Calculated properties

With r2SCAN, we obtain for Y at an W site in a-W<sub>50</sub>Si<sub>20</sub>N<sub>30</sub> (site-averaged) (remark: not checked against measurements; a learned potential made the glass; the glass settled further at some sites; some hops differ from the host atom's; sites were chosen for an easy hop of the host's atom) an attractive interaction energy with a neighbouring W vacancy (negative if repulsive) of 1.55 eV.
Calculations on Mg at an W site in a-Ru<sub>46</sub>W<sub>28</sub>N<sub>26</sub> (site-averaged) with RPBE on r²SCAN geometries (remark: not checked against measurements; a learned potential made the glass; only 2 sites gave a value; sites were chosen for an easy hop of the host's atom) yield an attractive interaction energy with a neighbouring W vacancy (negative if repulsive) of -0.26 eV, a hopping barrier to a neighbouring vacant W site of 0.26 eV and a ΔQ relative to W self-diffusion (ΔE<sub>m</sub> − E<sub>b</sub>, vacancy mechanism, E<sub>b</sub> > 0 for attraction) of -0.79 eV.
Calculations on Sn at an W site in a-W<sub>2</sub>C (site-averaged) with PBEsol on r²SCAN geometries (remark: not checked against measurements; a learned potential made the glass; only 1 site gave a value; sites were chosen for an easy hop of the host's atom) yield an attractive interaction energy with a neighbouring W vacancy (negative if repulsive) of -0.51 eV.
With PBEsol on r²SCAN geometries, we obtain for Ga on W's site in amorphous W4N (mean over sites) (remark: not checked against measurements; a learned potential made the glass; sites were chosen for an easy hop of the host's atom) an attractive interaction energy with a neighbouring W vacancy (negative if repulsive) of 0.25 eV.